First-principles data

Task: estimate the AM05 result for a neutral Fe vacancy (VFe) (site 2 of 3) in orthorhombic NiFe₅Hf₆ in Immm (24-atom cell).
Answer: N(E) within ~0.4 eV of EF 0.683 states/eV per atom

Q: What does PBEsol give for the (010) surface of In2GaP2Sb in Cm (6.3 Å film)?
A: The E_vac − E_CBM is 4.66 eV.

Task: estimate the HISS result for a (001)-oriented orthorhombic NiTlO₃ surface in Pnma (10.4 Å film) (remark: doubtful).
Answer: calculated energy band gap 0.68 eV

Task: estimate the PBEsol result for monoclinic Cu₁₀NiCo₃ in C2.
Answer: average distance from Co to its 12 nearest neighbors 2.497 Å and average distance from Ni to its 12 nearest neighbors 2.495 Å